| crystal | case | theory | remark | Arrhenius activation energy at 250 °C, relative to the adsorbed state [eV] | log10 of the forward prefactor in s⁻¹ at 250 °C, with the adsorbed state as the initial state | log10 of the rate constant from the adsorbed state in s⁻¹ at 250 °C | log₁₀ of the forward reaction rate per surface site (s⁻¹) at 250 °C, back reaction ignored |
|---|---|---|---|---|---|---|---|
| clean (100) surface of TiN | reaction MoOCl4 → MoOCl3* + Cl*, A = 1.16 nm², P = 10 Pa | transition-state theory on r2SCAN+rVV10 | this method missed its lab check on sticking probabilities; other bonds change too; the adsorbed molecule has a nearly broken bond | 0.66 | 12.6 | 6.2 | 4.2 |